DFT results

RuCu [P4/mmm] by WC -> electronic density of states near the Fermi level (within about 0.2 eV) 1.334 states/eV per atom, mean Fermi speed 3.853 10⁵ m/s
CaSn₃Se₄ [Pm3̄m] by HISS (remark: doubtful) -> alloy formation enthalpy from the Fm3̄m parent compounds SnSe and CaSe -0.377 meV atom⁻¹
AlSiCN [P3m1], +3% equibiaxial strain in (112̄0) by r2SCAN meta-GGA (remark: without LO-TO splitting) -> ω_max(Γ) 775 cm-1
In₂TiAlSb₂P₂ [P1] by r2SCAN+rVV10 -> net magnetization 0.12 μ_B/atom